Computed values

With B2GP-PLYP-D3(BJ)//ωB97X-D3(BJ), we obtain for the reaction La(SiH3)Cl2(g) → LaCl2(g) + SiH3(g) (remark: not checked against measurements) a bond dissociation energy at 0 K of 2.31 eV. With rev-vdW-DF2, we obtain for the reaction of adsorbed cyclo[C(CHCH)CHCHCHCH] with adsorbed O to adsorbed cyclo[C(CHC)CHCHCHCH] and OH on Mo(110) (remark: not checked against measurements) a reaction energy (each species adsorbed separately) of 0.86 eV. With DFT (PBEsol), we obtain for S_Si at the CoSi2(111)/Ru(0001) coincidence interface (Si-terminated CoSi2) (areal solute density 1/0.86 nm⁻², commensurate 7:13 surface cells, θ = 5.2°, ε(Ru) = 2%, 2%) (remark: the same calculation in r2SCAN missed its lab check; an idealized interface, with no sites tried inside the Ru; the conductor would break within itself first) a Rice-Wang change in the work of separation per solute atom (negative if embrittling) (solute on the CoSi2 fracture surface) of -1.32 eV. Calculations on boron-doped wurtzite GaN (16.7% of cation sites) ((0001) film, εxx = εyy = -1%, single SQS cell (Ga40B8N48)) with DFT (PBEsol) (remark: the same calculation in r2SCAN+rVV10 missed its lab check) yield an optical permittivity perpendicular to c of 5.70 and an optical permittivity along c of 6.08.